DFT results

TiZrPb₂O₆ [R3m, rhombohedral], Mn replacing Zr; r2SCAN; Bader charge of the Mn atom in charge state +3: 2.07 e; Bader charge of the Mn atom in charge state +2: 2.06 e; Bader charge of the Mn atom in charge state 0: 1.97 e; Bader charge of the Mn atom in charge state -1: 1.79 e; Bader charge of the Mn atom in charge state -2: 1.53 e